DFT results

SrSiF6 in #225 by r2SCAN0 → ΔHf -3.88 eV atom⁻¹
Mn2CuF6 in #12 by r²SCAN → max. atomic moment 4.11 μB, Js 0.96 T
Li2Mn(NH2)N in P-421m by r2SCAN+rVV10 → ΔHf -0.56 eV atom⁻¹
Cr2SbO6 in #136 by GGA-PBE → ΔHf -1.71 eV atom⁻¹
NaRhGeO4 in Pnma by r²SCAN → ρ_calc 6.18 g/cm³, decomposition energy (negative if stable) 28 meV/atom, E_coh 4.66 eV atom⁻¹
ThCr2Si2-type LaCo2Si2 in I4/mmm by r²SCAN → ρ_calc 6.48 g/cm³, E_coh 5.19 eV atom⁻¹
FeLi2O3 in #146 by r2SCAN+U → ρ_calc 3.78 g/cm³, decomposition energy (negative if stable) 71 meV/atom
HgAs2 in #164 by HSE → calculated bandgap energy 0.62 eV
TlKCs2Cl6 in #225 by HSE → calculated bandgap energy 3.76 eV
AgCs3O in #194 by GGA-PBE → ρ_calc 3.95 g/cm³, decomposition energy (negative if stable) 13 meV/atom, E_coh 2.17 eV atom⁻¹
V2Li8O9 in #2 by r²SCAN → ρ_calc 2.54 g/cm³, decomposition energy (negative if stable) 57 meV/atom, E_coh 4.91 eV atom⁻¹
CdKCsO2 in #14 by DD-r2SCANH with spin-orbit coupling → calculated bandgap energy 4.07 eV
Fe4TiHf in #216, double counting: fixed, kelvin: 600 by PBEsol+DMFT at 600 K with a fixed double counting → DMFT magnetic-ion character of the band-edge states (lesser of the two edge values, 0 if there is no gap or a broad band defines it) 0.0 %
Ni4Co2B3 in #140 by r²SCAN → calculated bandgap energy 0.00 eV
SrMnF5 in C2/c by r2SCAN+U → cell volume per atom 16.1 A^3/atom
Ga2MgLi in #139 by the RPA on formation and cohesion (on PBEsol's orbitals) → cohesive energy E_coh from ACFDT-RPA 2.26 eV atom⁻¹, ΔEf^RPA -0.23 eV atom⁻¹
FeMnCs2Cl6 in #12 by r2SCAN+U → total magnetic moment per atom 0.50 μB per atom
OsRu3Gd2 in #194 by r²SCAN → ΔHf -0.25 eV atom⁻¹
NaSCN in #62 by r²SCAN → r2SCAN-calculated ε_inf 2.67
Fe4CdCuO8 in #8 by r²SCAN → total magnetic moment per atom 0.00 μB per atom
Cu2CsCl3 in #63 by r²SCAN → ρ_calc 3.93 g/cm³, decomposition energy (negative if stable) 34 meV/atom, E_coh 3.23 eV atom⁻¹
BiAgLaSb in #129 by r²SCAN → total magnetic moment per atom 0.00 μB per atom
ZrGe2O6 in #162 by GGA-PBE → cell volume per atom 10.8 A^3/atom
Mn2K7O6I3 in #174 by r²SCAN → ρ_calc 2.45 g/cm³, decomposition energy (negative if stable) 34 meV/atom, E_coh 3.68 eV atom⁻¹